{"compound": "hydroxylated monoclinic HfO2(-111), with 2.3 terminal OH and 2.3 bridging OH per nm²", "system": "C atom (bonded to 3 H and C; one of 3 alike) of intact adsorbed (2,4-dimethylpentadienyl)(ethylcyclopentadienyl)ruthenium, coverage 0.76 per nm²", "method": "PBEsol ΔSCF on r2SCAN+rVV10 geometries", "remark": "not checked against measurements", "core-level C 1s binding-energy shift (relative to C bonded to 3 H and C in gaseous Ru(EtCp)(dmpd), 1.51 Å from its heavy neighbour) [eV]": -0.34}
{"compound": "clean Rh(111)", "system": "C atom (bonded to 2 H, O and C; one of 4 alike) of intact adsorbed Si(OEt)4, adsorbed at an areal density of 1.01/nm²", "method": "PBEsol ΔSCF on r2SCAN+rVV10 geometries", "remark": "not checked against measurements; the hole is probably overscreened in this small cell", "core-level C 1s binding-energy shift (relative to C bonded to 2 H, O and C in gaseous Si(OEt)4, after adding the adsorbate-free surface's work function) [eV]": -0.18}
{"compound": "clean surface of InGaZnO4 in the amorphous phase", "system": "C atom (bonded to 2 H, C and Al, and to Zn of the surface) of intact adsorbed AlEt3, adsorbed at an areal density of 0.86/nm²", "method": "HSE06 ΔSCF on r2SCAN+rVV10 geometries", "remark": "not checked against measurements; one small patch, and a learned potential made the glass; at best metastable, as a reacted form is lower", "XPS chemical shift of C 1s with respect to C bound to 2 H, C and Al in gaseous triethylaluminium [eV]": 0.85}
{"compound": "clean W(110)", "system": "C atom (bonded to 3 C) of intact adsorbed Ru(EtCp)2, adsorbed at an areal density of 0.88/nm²", "method": "r2SCAN ΔSCF on r2SCAN+rVV10 geometries", "remark": "not checked against measurements; partly dissociated, with a bond stretched by over 18%", "core-level C 1s binding-energy shift (relative to C bonded to 3 C and Ru in gaseous Ru(EtCp)2, after adding the adsorbate-free surface's work function) [eV]": -1.15, "initial-state part of the C 1s shift (relative to C bonded to 3 C and Ru in gaseous Ru(EtCp)2, after adding the adsorbate-free surface's work function) [eV]": 1.89, "final-state (screening) part of the C 1s shift (relative to C bonded to 3 C and Ru in gaseous Ru(EtCp)2, after adding the adsorbate-free surface's work function) [eV]": -3.04}
{"compound": "O(2×2)/Ru(0001) surface with hcp-site O at 1/4 ML coverage", "system": "C atom (bonded to 3 H and C) of intact adsorbed EtCOOH, adsorbed at an areal density of 0.99/nm²", "method": "PBEsol ΔSCF on r2SCAN+rVV10 geometries", "remark": "not checked against measurements; the hole is probably overscreened in this small cell", "C 1s core-electron binding energy shift (ΔCEBE) from C bonded to 3 H and C in an isolated EtCOOH molecule, with the adsorbate-free slab's work function added [eV]": -0.65}
{"compound": "clean TiN(100) slab", "system": "C atom (in C2F3O2; bonded to 3 F and C) of reacted CF3COOH (split into C2F3O2 (on Ti) and H (on N)), adsorbed at an areal density of 0.86/nm²", "method": "RPBE ΔSCF on r2SCAN+rVV10 geometries", "remark": "not checked against measurements; other products may be lower; a charge-transfer final state, so the main line may lie higher", "ΔBE(C 1s) vs. C bonded to 3 F and C in CF3COOH(g) after adding Φ of the adsorbate-free surface [eV]": -3.90}
{"compound": "α-cristobalite SiO2(101) slab with single (Q3) silanols at a coverage of 4.9 nm⁻²", "system": "C atom (in C4H10AlO4; bonded to 3 H and O) of the adsorbed product of the step O-AlMe(OiPr)* + O3 → O-Al(OiPr)(OOOMe)* (earlier: AlMe2(OiPr) monomer binds at O-H and loses Me as CH4), adsorbed at an areal density of 0.61/nm²", "method": "PBEsol ΔSCF on r2SCAN+rVV10 geometries", "remark": "not checked against measurements; the product may have lower forms", "C 1s XPS chemical shift vs. gas-phase DMAI (its C bonded to 3 H and Al) [eV]": 2.93}
{"compound": "clean CoSi2(111) with the surface stacking sequence Si/Co/Si", "system": "C atom (in C3H10AlN; bonded to 3 H and N; one of 3 alike) of reacted AlH3(NMe3) (split into C3H11AlN (on Co and Si) and H (on Co)), adsorbed at an areal density of 0.91/nm²", "method": "RPBE ΔSCF on r2SCAN+rVV10 geometries", "remark": "not checked against measurements; other products may be lower; the hole is probably overscreened in this small cell", "core-level C 1s binding-energy shift (relative to C bonded to 3 H and N in gaseous AlH3(NMe3), after adding the adsorbate-free surface's work function) [eV]": -0.20}